DFT results

Bi-doped Σ9 (221)[1-10] symmetric tilt grain boundary of fcc Au, one Au atom replaced by solute per 0.77 nm² of GB, 0.6 Å from the boundary plane | r2SCAN (remark: this method missed its lab check) | E_seg vs. substitutional solute in bulk Au (E_seg < 0: segregation favored) -0.32 eV